Formula, Symmetry, Case, experiment, Functional, Calculated VBM–CBM gap [eV]
rhombohedral Ba2BiSbO6, -, +1% biaxial strain in the (0001) plane, -, optB88-vdW, 1.94
chalcopyrite ZnSiP2, I-42d, -, band gap 2.1 eV (chalcopyrite), PBEsol+D3, 1.16